Simulation summary

Formula & Symmetry & Functional & Bulk modulus [GPa] \\
\hline
ordered Rb$_{0.75}$K$_{0.25}$BiO$_{3}$ & No. 123 & r2SCAN & 105 \\
AZTS & No. 7 & r2SCAN+rVV10 & 64 \\